Simulation summary

With r2SCAN+rVV10, we obtain for CaGdCuTe3 [#63] a Cu–Te nearest-neighbor distance of 2.62 angstrom, a Gd–Te nearest-neighbor distance of 3.07 angstrom and a Ca–Te nearest-neighbor distance of 3.22 angstrom.